Computed values

At the DFT (PBEsol) level, the band of the Ge-B stretch of BH2 bonded to two Ge (mixed with the skeletal bend at Ge bonded to B, Ge and two Si; the lower in wavenumber of 2 such; one mode per cell) at the reacting site after the step BH3(g) + H* → BH2* + H2(g) (at a surface Ge atom next to Ge) on H-terminated Si(001)-(2×1) (2.4 nm² cell) (remark: the product may have lower forms) shows an average interatomic distance in the bonds that stretch of 2.163 angstrom.
At the DFT (PBEsol) level, the band of the O-H stretch of weakly hydrogen-bonded OH bonded to Si (one mode per cell) at the reacting site before the step O-H* + InMe3 → O-InMe2* + CH4 on (101)-oriented alpha-cristobalite SiO2 with 4.9 Q3 Si-OH surface sites per nm² (1.6 nm² cell) shows an average interatomic distance in the bonds that stretch of 0.985 angstrom.
According to r2SCAN+rVV10, the band of the antisymmetric N-H stretch of NH2 bonded to Hf (one mode per cell) at the reacting site after the step N-HfCl3* + NH3 → N-HfCl2(NH2)* + HCl (earlier: HfCl4 binds at N-H and loses Cl as HCl) on NH2/NH-terminated β-Si3N4(0001) (6.0 NH2 nm⁻², 6.0 NH nm⁻²) (1.5 nm² cell) (remark: the product may have lower forms) has an average interatomic distance in the bonds that stretch of 1.017 angstrom and a bond-parallel Cartesian force constant k_∥ between the two bonded atoms of 40.2 eV/Å².
At the rev-vdW-DF2 level, the band of the O-H stretch of weakly hydrogen-bonded OH bonded to two Al (mixed with the O-H stretch of OH bonded to two Al; one mode per cell) at the reacting site after the step O-H* + SiH2Cl2 → O-SiH2Cl* + HCl on hydroxylated α-Al2O3(0001) (15.3 bridging OH/nm²) (1.4 nm² cell) (remark: the product may have lower forms) shows an average interatomic distance in the bonds that stretch of 0.972 angstrom.
According to rev-vdW-DF2, the band of the Hf-F stretch of F bonded to three Hf (mixed with the skeletal bend at Hf bonded to five F and four O; skeletal bend at Hf bonded to four F and three O; 5 modes per cell) on fluorinated monoclinic HfO2(-111), with 18.3 F per nm² (1.3 nm² cell) has an average interatomic distance in the bonds that stretch of 2.211 angstrom.
At the DFT (PBEsol) level, the band of the C-H stretch of CH3 bonded to N (the lower in wavenumber of 2 such; 2 modes per cell) at the reacting site after the step Ge-H* + SiMe3(NMe2) → Ge-NMe2* + SiHMe3 on Ge(100)-(2×1), with one H on each dimer atom (1.3 nm² cell) (remark: the product may have lower forms) shows an average interatomic distance in the bonds that stretch of 1.114 angstrom.
According to r2SCAN+rVV10, the band of the Mo-O stretch of O bonded to Mo (one mode per cell) at the reacting site after the step O-H* + MoO2Cl2 → O-MoO2Cl* + HCl on hydroxylated wurtzite ZnO(0001), with 5.6 bridging OH per nm² (1.1 nm² cell) (remark: the slab has an unscreened polarization field; the product may have lower forms) has an average interatomic distance in the bonds that stretch of 1.690 angstrom and a bond-parallel Cartesian force constant k_∥ between the two bonded atoms of 49.4 eV/Å².
At the rev-vdW-DF2 level, the band of the Si-Si stretch of SiH3 bonded to Si (mixed with the motion of the slab's own bonds; 2 modes per cell) at the reacting site after the step Si2H6(g) → SiH3* + SiH3* (at the two atoms of one dimer (bare Si and bare Si)) on H/Si0.5Ge0.5(001)-(2×1) (covered except at the reacting site) (2.5 nm² cell) (remark: the product may have lower forms) shows an average interatomic distance in the bonds that stretch of 2.345 angstrom.
According to rev-vdW-DF2, the band of the antisymmetric Mo-O stretch of O bonded to Mo (one mode per cell) at the reacting site after the step Si-H* + MoO2Cl2 → Si-MoO2Cl* + HCl on 4H-SiC(0001), with one H on each top Si atom (1.0 nm² cell) (remark: the product may have lower forms) has an average interatomic distance in the bonds that stretch of 1.692 angstrom.
At the rev-vdW-DF2 level, the band of the symmetric Ti-O stretch of O bonded to three Ti (mixed with the motion of the slab's own bonds; the 3rd highest in wavenumber of 3 such; 2 modes per cell) on TiN(111), with a full layer of O in the places of the next N (0.9 nm² cell) (remark: an idealized termination) shows an average interatomic distance in the bonds that stretch of 1.963 angstrom.
At the r2SCAN+rVV10 level, the band of the O-H stretch of OH bonded to Ga (one mode per cell) on a-InGaZnO4 (6.9 OH/nm²) (1.2 nm² cell) (remark: one small patch, and a learned potential made the glass) shows an average interatomic distance in the bonds that stretch of 0.962 angstrom and a bond-parallel Cartesian force constant k_∥ between the two bonded atoms of 50.2 eV/Å².
At the rev-vdW-DF2 level, the band of the symmetric C-H stretch of CH3 bonded to C (one mode per cell) at the reacting site after the step EtSH → SEt* + H* (EtSH dissociates at a bond to H) on bare Cu(111) (0.9 nm² cell) (remark: the product may have lower forms) shows an average interatomic distance in the bonds that stretch of 1.104 angstrom.
At the rev-vdW-DF2 level, the band of the Si-H stretch of SiH bonded to Ge and two Si (one mode per cell) at the reacting site after the step Si2H6(g) → Si2H5* + H* (at the two atoms of one dimer (bare Si and bare Si)) on clean Si0.75Ge0.25(001)-2×1 (2.4 nm² cell) (remark: the product may have lower forms) shows an average interatomic distance in the bonds that stretch of 1.507 angstrom.
At the r2SCAN+rVV10 level, the band of the antisymmetric Mo-F stretch of F bonded to Mo and Ru (one mode per cell) at the reacting site after the step MoF6 → MoF5* + F* on bare Ru(0001) (1.0 nm² cell) (remark: the product may have lower forms) shows an average interatomic distance in the bonds that stretch of 1.992 angstrom, a bond-parallel Cartesian force constant k_∥ between the two bonded atoms of 10.4 eV/Å² and a relative contribution of the named vibration to the band of 76 %.